Computed values

low-density non-crystalline InGaZnO4 (mass density 4.75 g/cm³), O atom (bonded to 2 In and 1 Ga; 3.16 Å from the defect) at an O vacancy (charge +2; the missing O was bonded to 2 In and 1 Zn; nearest metals In at 2.5 Å, Zn at 2.6 Å, In at 2.7 Å, Ga at 3.3 Å and Ga at 3.6 Å)
functional: r2SCAN meta-GGA
remark: such values missed their lab check; a learned potential made the glass; the structure isn't a minimum in HSE06; includes a lasting rearrangement of the glass
C_Q (e²qQ/h) of ¹⁷O: 5.35 MHz
electric-field-gradient (EFG) asymmetry η: 0.22